DFT results

| Compound | System | Method | Remark | ΔE$_{B}$(O 1s, initial state) with respect to the pristine-film O average [eV] | Change in the atom's initial-state O 1s binding energy on introducing the defect [eV] |
|---|---|---|---|---|---|
| amorphous InGaZnO4 | O atom (bonded to 3 In and 1 Zn; 2.58 Å from the defect) at interstitial H (charge +1; as a hydroxyl; nearest metals Zn at 2.4 Å, In at 2.7 Å, In at 2.9 Å, Zn at 2.9 Å and In at 2.9 Å) | DFT (r2SCAN) | not checked against measurements; a learned potential made the glass; includes a lasting rearrangement of the glass; without the cell's charged background, about 0.2 eV higher per unit of positive charge; with the core hole its sign may differ | -0.17 | 0.00 |